First-principles data

Compound; Symmetry; Case; Functional; D(E) averaged from about 0.4 eV below to about 0.4 eV above EF [states/eV per atom]
ZrCu9In2; #166; neutral antisite In on the Cu sublattice (In_Cu) (site 3 of 3), periodic cell with 36 atoms; HSE06; 0.316
LaY14Zr; P4/mmm; neutral Y vacancy (site 5 of 5), 32-atom cell; r2SCAN; 1.549